When orthorhombic intermetallic CaLaGa4 [Imm2] is calculated with HISS (remark: without LO-TO splitting), the highest-frequency Γ mode without LO–TO splitting is 214 cm^-1.

When rhombohedral Ga2TeS [R3m] (under 4 GPa pressure) is calculated with PBEsol on HSE06 bands + spin-orbit coupling, the orientation-averaged electron mobility at 300 K is 932.4 cm²/(V s), the ab-plane electron mobility μe at T = 300 K is 749.0 cm²/(V s), the c-axis electron mobility at 300 K is 1299 cm²/(V s), the μh (300 K, directional average) is 164.6 cm²/(V s), the μh in the basal plane at 300 K is 194.8 cm²/(V s) and the hole mobility along the c axis at 300 K is 104.0 cm²/(V s).

We ran DFT (PBEsol) on Pb2AlTaO6 [Pmm2] and found that its B0 is 188 GPa.

We ran HSE06 hybrid DFT on orthorhombic Hf3ZrTi2Au3Cu3 [Cmm2] and found that its average volume per atom is 17.4 Å³/atom.